Computed values

| crystal | space group | case | functional | result |
|---|---|---|---|---|
| Ta4ZnC2P | P-6m2 | - | LAK | atomic volume 14.3 Å³ per atom |
| Ca2AgAu3In2 | P-4m2 | - | DFT (r2SCAN) | atomic volume 21.3 Å³ per atom |
| BePbZnCdS4 | I-4 | - | vdW-DF3-opt1 | me* 0.55 m_0 |
| MgCd4Se2Te3 | R3m | - | r2SCAN+rVV10 | me* 0.12 m_0 |
| RbKAlF5 | Pmmm | +1.5% shear deformation between [010] and [100] | DD-RSH-CAM+SOC | calculated energy gap 13.47 eV |
| Au4CuIn | C2/m | - | SOGGA | atomic volume 16.5 Å³ per atom |
| Ru2CuAl | Pmmm | - | DFT-PBEsol | compression modulus 230 GPa |
| Rb3BiSe4 | I-43m | - | BEEF-vdW | atomic volume 39.2 Å³ per atom |
| Cu2GeS2Se | Imm2 | - | DFT-PBEsol | atomic volume 18.9 Å³ per atom |
| TaVC | P31m | - | DFT (r2SCAN) | heat of formation -0.59 eV/atom |
| PdMn3B2 | Fmm2 | - | DFT-PBEsol | heat of formation -0.21 eV/atom |
| Au2HgSnS3Te | Cm | - | PET-MAD-S 1.6 (machine-learned potential) | shear modulus (VRH average) 9.18 GPa; polycrystalline Young's modulus (Hill) 24.51 GPa; VRH Poisson's ratio 0.335; longitudinal wave velocity of the polycrystalline aggregate 2.260 km/s; vt (polycrystal) 1.125 km/s; Debye temperature from elastic wave velocities 125.5 K |
| YAgSe2 | P2/m | - | DFT-PBEsol | average distance from the Se site to its 5 nearest neighbors 2.765 angstrom |
| CsKH2S2 | Pm | +1% biaxial strain in the (100) plane | DFT-PBEsol | low-frequency dielectric constant 9.6 |
| HfIr2 | Cmmm | - | hybrid DFT (HSE06) | calculated energy gap 0.00 eV |
| YCuOTe | P4/nmm | - | r2SCAN+D3(BJ)-ATM | softest optical mode frequency at q = 0 (negative if unstable) 53.34 cm^-1; average high-frequency dielectric constant 7.975; directionally averaged long-wavelength refractive index 2.824; optical birefringence (extraordinary minus ordinary) -0.194 |